- tetragonal N2 Ta1 Ti1 (I41/amd), F bound to the N vacancy: r2SCAN meta-GGA (remark: not checked against measurements; the real crystal is probably full of vacancies, unlike this ideal one) log10 of the vacancy-to-host-atom ratio at which half of the fluorine is trapped at 100 °C -44.3, log10 of the vacancy-to-host-atom ratio at which half of the fluorine is trapped at 400 °C -24.8, log10 of the vacancy-to-host-atom ratio at which half of the fluorine is trapped at 800 °C -15.7